DFT results

With HSE, we obtain for the complex formed by an arsenic atom occupying a silicon lattice site and a zirconium atom occupying a silicon lattice site (As_Si–Zr_Si) in α-quartz silicon(IV) oxide (charge 0, spin 1/2, about C1 symmetry, nucleus: O with 1 As at 1.72 Å and 1 Zr at 1.98 Å, 1.72 Å from the atom with the most spin) (remark: this charge is never the stable one) a ¹⁷O A-tensor eigenvalue of smallest magnitude of -0.42 MHz, an intermediate-magnitude principal value of the ¹⁷O hyperfine tensor of -0.72 MHz, a ¹⁷O A-tensor eigenvalue of largest magnitude of -16.8 MHz and an A_iso^core(¹⁷O) of 3.50 MHz.
Calculations on Mn on Hf's site in HfSiO4 (I41/amd) (charge 0, spin 3/2, about C2v symmetry, nucleus: O with 1 Si at 1.65 Å, 1 Mn at 1.92 Å and 1 Hf at 2.37 Å, 1.92 Å from the atom with the most spin, mean of 2 alike) with HSE yield a ¹⁷O A-tensor eigenvalue of smallest magnitude of 1.14 MHz, an intermediate-magnitude principal value of the ¹⁷O hyperfine tensor of -1.94 MHz, a ¹⁷O A-tensor eigenvalue of largest magnitude of 9.16 MHz and an A_iso^core(¹⁷O) of -0.62 MHz.
Calculations on the complex formed by an aluminum atom occupying a zirconium lattice site and an yttrium atom occupying a zirconium lattice site (Al_Zr–Y_Zr) in baddeleyite (zirconium oxide) (charge -1, spin 1/2, about C1 symmetry, nucleus: O with 1 Al at 1.89 Å, 1 Zr at 2.17 Å and 1 Y at 2.57 Å, with the most spin) with HSE (remark: this charge is never the stable one) yield a ¹⁷O A-tensor eigenvalue of smallest magnitude of 31.7 MHz, an intermediate-magnitude principal value of the ¹⁷O hyperfine tensor of 32.5 MHz, a ¹⁷O A-tensor eigenvalue of largest magnitude of -235 MHz and an A_iso^core(¹⁷O) of 76.5 MHz.
Calculations on an iridium atom occupying a hafnium lattice site (Ir_Hf) in monoclinic hafnium dioxide (charge +2, spin 3/2, about C1 symmetry, nucleus: O with 1 Ir at 1.95 Å and 3 Hf at 2.28 to 2.57 Å, 1.95 Å from the atom with the most spin) with HSE (remark: the ground state is unsure) yield a ¹⁷O A-tensor eigenvalue of smallest magnitude of 6.32 MHz, an intermediate-magnitude principal value of the ¹⁷O hyperfine tensor of -8.17 MHz, a ¹⁷O A-tensor eigenvalue of largest magnitude of -18.5 MHz and an A_iso^core(¹⁷O) of 9.85 MHz.
With HSE, we obtain for Cl on O's site next to N on O's site in alpha-Al2O3 (R-3c) (charge +1, spin 1/2, about C1 symmetry, nucleus: O with 4 Al at 1.87 to 1.97 Å, 2.81 Å from the atom with the most spin) a ¹⁷O A-tensor eigenvalue of smallest magnitude of -1.67 MHz, an intermediate-magnitude principal value of the ¹⁷O hyperfine tensor of -1.69 MHz, a ¹⁷O A-tensor eigenvalue of largest magnitude of -9.79 MHz and an A_iso^core(¹⁷O) of 1.92 MHz.
With HSE, we obtain for F on O's site next to Mg on Hf's site in HfZrO4 (Pc) (polar orthorhombic phase, Hf and Zr in alternate (001) planes, charge 0, spin 1/2, on the O site with 1 Hf and 2 Zr at a mean 2.11 Å, about C1 symmetry, nucleus: O with 2 Zr at 2.05 to 2.15 Å and 1 Hf at 2.13 Å, 2.78 Å from the atom with the most spin) (remark: this charge is never the stable one) a ¹⁷O A-tensor eigenvalue of smallest magnitude of -1.32 MHz, an intermediate-magnitude principal value of the ¹⁷O hyperfine tensor of -1.41 MHz, a ¹⁷O A-tensor eigenvalue of largest magnitude of -13.3 MHz and an A_iso^core(¹⁷O) of 3.07 MHz.
Calculations on the complex formed by a germanium atom occupying an yttrium lattice site and a zirconium atom occupying an yttrium lattice site (Ge_Y–Zr_Y) in cubic yttrium(III) oxide (Ia-3, no. 206) (charge +1, spin 1/2, on the Y site with 6 O at a mean 2.28 Å and the Y site with 6 O at a mean 2.28 Å, about C1 symmetry, nucleus: O with 3 Y at 2.23 to 2.26 Å and 1 Ge at 2.46 Å, 2.46 Å from the atom with the most spin) with HSE (remark: this charge is never the stable one) yield a ¹⁷O A-tensor eigenvalue of smallest magnitude of -36.7 MHz, an intermediate-magnitude principal value of the ¹⁷O hyperfine tensor of -36.8 MHz, a ¹⁷O A-tensor eigenvalue of largest magnitude of -79.5 MHz and an A_iso^core(¹⁷O) of 11.5 MHz.
Calculations on Co on Ti's site in rutile TiO2 (P42/mnm) (charge +1, spin 1, about C1 symmetry, nucleus: O with 3 Ti at 1.90 to 2.02 Å, 2.83 Å from the atom with the most spin) with HSE (remark: this charge is never the stable one) yield a ¹⁷O A-tensor eigenvalue of smallest magnitude of -0.04 MHz, an intermediate-magnitude principal value of the ¹⁷O hyperfine tensor of 0.13 MHz, a ¹⁷O A-tensor eigenvalue of largest magnitude of -5.20 MHz and an A_iso^core(¹⁷O) of 1.32 MHz.
Calculations on a molybdenum atom occupying a gallium lattice site (Mo_Ga) in beta-gallia (C2/m, no. 12) (charge +2, spin 1/2, on the Ga site with 6 O at a mean 2.00 Å, about Cs symmetry, nucleus: O with 2 Ga at 1.89 to 2.07 Å and 1 Mo at 1.91 Å, 1.91 Å from the atom with the most spin, mean of 2 alike) with HSE yield a ¹⁷O A-tensor eigenvalue of smallest magnitude of 7.30 MHz, an intermediate-magnitude principal value of the ¹⁷O hyperfine tensor of 13.6 MHz, a ¹⁷O A-tensor eigenvalue of largest magnitude of -14.8 MHz and an A_iso^core(¹⁷O) of 2.44 MHz.